Within r2SCAN+rVV10, the (001) surface of V4Rh4Co (space group I4/mmm) (5.5 Å film) (remark: doubtful) is found to have a surface energy of 3.0 J m⁻². the Au2SrSiSe4 (100) surface (space group I222, orthorhombic) (thickness t = 16.4 Å) was studied in r2SCAN, where its IP equals 5.3 eV. Within SCAN+rVV10, SnRa2 (space group Fm-3m, cubic) is found to have a Fermi-surface average of vF of 1.774 10⁵ m/s. the Ni3Co3Fe (10-10) surface (space group P6_3/m, hexagonal) (thickness t = 11.3 Å) was studied in EAM (force field), where its surface energy equals 2.2 J m⁻². Within r2SCAN, the (10-11) surface of Rh2AgSn4 (space group R-3m) (3.6 Å film) is found to have a workfunction of 4.3 eV. Within HSE12s, the double perovskite IrZnLa2O6 (010) surface (thickness t = 11.5 Å) (remark: doubtful: this k-mesh is coarse for a metal) is found to have an E_vac − E_CBM of 3.8 eV. The (10-10) surface of Ag2Cr2TiSe6 (space group P-31m) (10.8 Å film) was studied in PBEsol, where its density of electronic states g(E) within roughly 0.2 eV on either side of the Fermi level equals 0.164 states/eV per atom and its largest on-site spin moment equals 2.844 μ_B. ordered W0.25Mo0.75SeTe (space group Cm, monoclinic) was studied in HSEsol, where its calculated Eg (direct) equals 1.611 eV. Within WC, the Ag2La4O (100) surface (space group I4/mmm, tetragonal) (thickness t = 12.4 Å) is found to have a workfunction of 1.8 eV. Rh9WSc2 (space group P4/mmm, tetragonal) was studied in HSE06, where its density of electronic states g(E) within roughly 0.4 eV on either side of the Fermi level equals 0.563 states/eV per atom. Sn2Al3RhLa3 (space group P-62m, hexagonal) was studied in SevenNet-0 (machine-learned potential) (remark: without LO-TO splitting), where its highest Γ-point phonon frequency equals 269 cm⁻¹. Within r2SCAN, AlZn2SrSi (space group I4mm, tetragonal) is found to have a lattice parameter along the a axis of 4.290 Å, a c of 10.77 Å, a crystal density of 4.582 g/cm3, a mean nearest-neighbour distance of 2.688 Å and a shortest nearest-neighbor distance of 2.520 Å. The (11-20) surface of KLi2As (space group R-3m) (11.0 Å film) was studied in HSE06, where its calculated Eg equals 1.0 eV. Within PBEsol, the Ag2CaGe2 (100) surface (space group I4/mmm, tetragonal) (thickness t = 4.3 Å) (remark: doubtful) is found to have a density of electronic states g(E) within roughly 0.2 eV on either side of the Fermi level of 0.622 states/eV per atom. the LuCsTe2 (11-20) surface (space group R-3m, rhombohedral) (thickness t = 6.6 Å) was studied in PBEsol, where its IP equals 3.9 eV. Within mBEEF, Al6Pd4Nb5Hf (space group Amm2, orthorhombic) is found to have a calculated Eg of 0.0 eV. Within HSE06, a Ni dopant on a Co site in CoIrLaSi2 (space group I-4m2, tetragonal) (1 in every 5 substituted) (remark: doubtful: it includes the strain energy of another functional's geometry) is found to have a substitution energy of -0.3 eV. TiLi2KCsSe4 (space group P2, monoclinic) was studied in r2SCAN, where its calculated Eg equals 2.2 eV. Within optB88-vdW, Lu substituting for Y in Y3AlO (space group Pm-3m) (1 in 24) is found to have a density of electronic states g(E) within roughly 0.4 eV on either side of the Fermi level of 0.571 states/eV per atom. Within r2SCAN, an As dopant on an Ir site in IrKCs2Br6 (space group Fm-3m, cubic) (1 in every 4 substituted) is found to have a lattice parameter along the a axis of 11.29 Å, an average bond length at the dopant site (6 nearest neighbors) of 2.641 Å and a ΔV/V (per-atom volumes) of 1.962 %. Within SevenNet-l3i5 (machine-learned potential), Al3ZnLa3Si2 (space group P-62m, hexagonal) is found to have a volume of 22 A^3/atom. Within PBEsol, the In2TeMoO8 (010) surface (space group Cmmm, orthorhombic) (thickness t = 6.9 Å) is found to have an IP of 5.7 eV. Within HSE06, the (110) surface of CaSc4Pd5 (space group P4/mmm) (4.7 Å film) (remark: doubtful: it includes the strain energy of another functional's geometry) is found to have a surface energy of 1.1 J m⁻². Within r2SCAN+SOC, a Sn dopant on a Ge site in Mg6Ba2Ge3 (space group P31m, trigonal) (1 in every 9 substituted) is found to have a density of electronic states g(E) within roughly 0.4 eV on either side of the Fermi level of 0.354 states/eV per atom. The (100) surface of MgTe (magnesium telluride) (space group P4_2/mnm, tetragonal) (thickness t = 15.5 Å) was studied in WC, where its calculated Eg equals 2.4 eV. In the lab, bulk MgTe (phase not stated) shows a band gap of 3.49 eV. A neutral Cu monovacancy (6-fold site) in Cu7YO12 (space group Im-3, cubic) (40-atom supercell, referenced to the pure elements) was studied in r2SCAN, where its formation enthalpy equals 3.9 eV. Al4CuNi2 (space group R3m, rhombohedral) was studied in r2SCAN+rVV10, where its volume equals 13 A^3/atom. Within mBEEF, the CuFe2Zr3 (101) surface (space group P4/mmm, tetragonal) (thickness t = 8.9 Å) is found to have a calculated Eg of 0.0 eV. Ga4PtY (space group Cmcm, orthorhombic) was studied in HSE06, where its calculated Eg equals 0.0 eV. Within PBEsol, a neutral Sn monovacancy in Sn4CoFe (space group I422, tetragonal) (24-site supercell) (remark: doubtful) is found to have a net spin magnetic moment per cell of 6.217 μ_B. The (010) surface of V3Cr (space group Immm) (8.3 Å film) was studied in r2SCAN, where its density of electronic states g(E) within roughly 0.2 eV on either side of the Fermi level equals 1.219 states/eV per atom. Within PET-OMat-S (machine-learned potential), NiPdK2H6 (space group P-3m1, trigonal) is found to have a G_VRH of 15.12 GPa, an E_Hill of 38.57 GPa, an elastic constant C11 of 39.55 GPa, an elastic constant C12 of 14.27 GPa, an elastic constant C13 of 4.53 GPa and an elastic constant C33 of 171.6 GPa.